Computed values

Task: estimate the r²SCAN molecular dynamics result for a primary knock-on gallium atom in InGaAs2 (CuAu-type ordered zincblende, As_4 first-neighbour shell, 144 atoms, T = 0 K, direction [-0.41 -1 -0.02] at 41° to the closest bond, passing 1.3 Å from the As atom 4.7 Å ahead, one MD run with a 24.8 eV recoil).
Answer: number of arsenic vacancies remaining 0.00, number of gallium vacancies remaining 1, number of indium vacancies remaining 0.00, total number of atoms left in interstitial, off-lattice or antisite positions 1, number of atoms that replaced another atom of the same element 0.00 and final displacement of the primary knock-on atom 6.2 Å